Calculated properties

We ran a collision-limit estimate on CCSD(T)//PBE0-D3(BJ) on the gas-phase reaction WOF4(py) → WOF4 + pyridine (py: pyridine) (remark: not checked against measurements) and found that its upper bound on log10(k∞/s⁻¹) at 200 °C is 5.3, its upper bound on log10(k∞/s⁻¹) at 300 °C is 7.6 and its upper bound on log10(k∞/s⁻¹) at 400 °C is 9.2.
We ran DD-PBE0 on HSE06 geometries on the point defect P_N in wurtzite AlN (charge +1, spin 1/2, about C3v symmetry, nucleus: P with 4 Al at 2.22 to 2.42 Å, part of the defect and with the most spin) (remark: the isotropic part lacks core polarization) and found that its isotropic component of the phosphorus-31 hyperfine tensor is 35.0 MHz and its ³¹P anisotropic hyperfine coupling constant b (A∥ = a + 2b) is 208 MHz.
We ran B2GP-PLYP-D3(BJ)//ωB97X-D3(BJ) on gaseous PtCl4⁺ (doublet, rearranged, cation of: platinum tetrachloride) (remark: a ground state's spin is unsure) and found that its quartet–doublet electronic energy gap (E_Q − E_D) is 0.11 eV.
When the (21-30)-plane 180° domain wall of wz-GaN (an IDB* with a kink every 2½ cells, whose step moves those kinks, at +2% biaxial strain across the polar axis) is calculated with r²SCAN+rVV10, the mean bond distance around Ga atoms in the domain interior is 1.964 Å, the mean bond length d_av of Ga in the domain-wall layer is 1.960 Å and the mean Ga bond length at the transition state for domain-wall motion is 1.968 Å.